Computed values

HfO$_{2}$ with the monoclinic P21/c structure and 6.25% cationic substitution by Si, epitaxially strained to the (001) plane of the polar phase at +1% biaxial strain, in its own lowest-energy orientation, single Hf$_{30}$Si$_{2}$O$_{64}$ SQS by DFT-LDA (remark: not checked against measurements; the polar phase is strongly distorted) => energy relative to the polar Pca21 film -46.6 meV per formula unit
oxygen-deficient tetragonal HfO$_{2}$ (P42/nmc), 1.56% of O sites vacant with no charge compensation, clamping: polar-phase (001) plane at -2% biaxial strain, orientation: lowest in energy for this phase, cell: Hf$_{32}$O$_{63}$ by DFT-LDA (remark: the same calculation in r2SCAN+rVV10 missed its lab check) => energy relative to the polar Pca21 film 57.2 meV per formula unit
strontium-doped HfO$_{2}$, monoclinic P21/c polymorph, 3.12% cation-site substitution, 1.56% of O sites vacant as compensation, epitaxially strained to the (001) plane of the polar phase at -3% biaxial strain, in its own lowest-energy orientation, single Hf$_{31}$SrO$_{63}$ SQS by DFT (PBEsol) (remark: not checked against measurements) => energy relative to the polar Pca21 film -36.1 meV per formula unit
magnesium-doped HfO$_{2}$, monoclinic P21/c polymorph, 3.12% cation-site substitution, 1.56% of O sites vacant as compensation, epitaxially strained to the (111) plane of the polar phase at -3% biaxial strain, in its own lowest-energy orientation, single Hf$_{31}$MgO$_{63}$ SQS by DFT (PBEsol) (remark: not checked against measurements; the monoclinic phase is strongly distorted) => energy relative to the polar Pca21 film -20.2 meV per formula unit